* 4H-SiC [P63mc], vanadium (V, which isn't a vacancy) on Si's site next to interstitial F, 4H polytype, charge -2, spin 1, on the hexagonal site of Si, about Cs symmetry, nucleus: Si with 4 C at 1.84 to 1.89 Å, 3.08 Å from the atom with the most spin, mean of 3 alike: r2SCAN on HSE06 geometries spin density integrated over the atom's Voronoi cell 0.013 electrons
* HfO2 [Pca21], F on O's site next to Y on Hf's site, charge -1, spin 1/2, on the O site with 3 Hf at a mean 2.10 Å, about C1 symmetry, nucleus: F with 2 Hf at 2.16 to 2.20 Å and 1 Y at 2.36 Å, part of the defect, 2.16 Å from the atom with the most spin: PBEsol on HSE06 geometries (remark: this charge is never the stable one; the electron may be partly the host's own) spin density integrated over the atom's Voronoi cell 0.007 electrons